6-fold site of α-AlF$_3$(01$\bar{1}$2), reaction Al* + 3 F* + 3 SiBr4(g) → Al vacancy + AlBr3(g) + 3 SiFBr3(g) at a top Al atom (originally bonded to 6 F), lateral cell area of 1.92 nm² by ωB97M-V//r2SCAN+rVV10 (remark: r2SCAN+rVV10 missed its lab check on which materials etch) → total reaction energy per atom removed 4.57 eV
ScF$_3$(100), fivefold site, reaction Sc* + 3 F* + en(g) → Sc vacancy + ScF3(en)(g) (en = ethylenediamine) at a top Sc atom (originally bonded to 5 F), lateral cell area of 1.62 nm² by RPBE//r2SCAN+rVV10 (remark: not checked against measurements; includes a rearrangement of the surface; the vacancy's form may be peculiar to r2SCAN+rVV10) → total reaction energy per atom removed 3.05 eV
ZnF$_2$(s) in P42/mnm, etch reaction ZnF2(s) + Hacnac(g) → ZnF(acnac)(g) + HF(g) (acnac = 4-iminopent-2-en-2-olate) by HSE06-D3(BJ)//r2SCAN+rVV10 (remark: only r2SCAN+rVV10 has a lab check's verdict) → total reaction energy per atom removed 1.97 eV
F-terminated m-HfO$_2$($\bar{1}$11) (18.3 F nm⁻²), reaction Hf* + 4 F* + 3 C2H6(g) → Hf vacancy + HfF(C2H5)3(g) + 3 HF(g) at a top Hf atom (originally bonded to 6 F; already out on the surface, 6.3 Å from its lattice site), after surface restructuring, in a cell of 1.31 nm² by RPBE//r2SCAN+rVV10 (remark: r2SCAN+rVV10 missed its lab check on which materials etch; the surface has many rebuilt forms, and lower ones may exist; the surface is metastable, as it has a lower form) → total reaction energy per atom removed 8.38 eV
beta-ZrF$_4$ (100), reaction Zr* + 4 F* + 4 iPrOH(g) → Zr vacancy + Zr(OiPr)4(g) + 4 HF(g) at a top Zr atom (originally bonded to 6 F), lateral cell area of 1.54 nm² by ωB97M-V//r2SCAN+rVV10 (remark: r2SCAN+rVV10 missed its lab check on which materials etch) → total reaction energy per atom removed 5.20 eV
LaCl$_3$(s) in P63/m, etch reaction LaCl3(s) + 3 Hdmae(g) → La(dmae)3(g) + 3 HCl(g) (dmae = 2-dimethylaminoethoxide) by RPBE//r2SCAN+rVV10 (remark: only r2SCAN+rVV10 has a lab check's verdict) → total reaction energy per atom removed 2.81 eV
GaF3(01-12) with one added GaF3 unit, reaction Ga* + 3 F* + 3 Zn(C2H5)2(g) → Ga(C2H5)3(g) + 3 ZnF(C2H5)(g) at the added Ga atom (originally bonded to 6 F), 2.01 nm² cell by HSE06-D3(BJ)//r2SCAN+rVV10 (remark: r2SCAN+rVV10 missed its lab check on which materials etch) → total reaction energy per atom removed 1.72 eV
MnCl$_2$(s) in R-3m, etch reaction MnCl2(s) + en(g) → MnCl2(en)(g) (en = ethylenediamine) by rev-vdW-DF2//r2SCAN+rVV10 (remark: only r2SCAN+rVV10 has a lab check's verdict) → total reaction energy per atom removed 0.14 eV
FeF$_3$(01$\bar{1}$2), fivefold site, reaction Fe* + 3 F* + 3 Al(CH3)3(g) → Fe vacancy + Fe(CH3)3(g) + 3 AlF(CH3)2(g) at a top Fe atom (originally bonded to 5 F), lateral cell area of 1.33 nm² by RPBE//r2SCAN+rVV10 (remark: r2SCAN+rVV10 missed its lab check on which materials etch) → total reaction energy per atom removed 0.56 eV